Calculated properties

When the band of the O-H stretch of weakly hydrogen-bonded OH bonded to Si (the lower in wavenumber of 2 such; one mode per cell) at the reacting site after the step O-SiMe3* + ZnEt2 → O-ZnEt* + SiMe3Et (earlier: SiMe3(NMe2) binds at O-H and loses NMe2 as HNMe2) on hydroxylated α-cristobalite SiO₂(101) (single silanols, 4.9 OH/nm²) (1.6 nm² cell) is calculated with r2SCAN+rVV10 (remark: such values missed their lab check in r2SCAN+rVV10; the product may have lower forms), the harmonic normal-mode frequency is 3672 cm^-1 and the harmonic wavenumber after deuteration (H → D) is 2676 cm^-1.
When the band of the antisymmetric deformation of CH3 bonded to In (4 modes per cell) at the reacting site after the step InMe3 → InMe2* + Me* on pristine Ru(0001) (1.0 nm² cell) is calculated with DFT-PBEsol (remark: such values missed their lab check in r2SCAN+rVV10; the product may have lower forms), the harmonic freq. (intensity-weighted avg.) is 1363 cm^-1.
When the band of the symmetric C-H stretch of CH3 bonded to Si (one mode per cell) at the reacting site after the step SiH3CH3(g) → SiH3* + CH3* (at two bonded surface atoms (bare Si and bare Si)) on otherwise H-terminated Si(110) (1.3 nm² cell) is calculated with rev-vdW-DF2 (remark: the product may have lower forms), the harmonic normal-mode frequency is 2933 cm^-1.
We ran r2SCAN+rVV10 on the band of the wag of H bonded to Mo and Si (2 modes per cell) at the reacting site after the step SiH2Cl2 → SiH2Cl* + Cl* on pristine Mo(110) (1.1 nm² cell) (remark: such values missed their lab check in r2SCAN+rVV10; the product may have lower forms) and found that its harmonic freq. (intensity-weighted avg.) is 330 cm^-1 and its harmonic wavenumber after deuteration (H → D) is 240 cm^-1.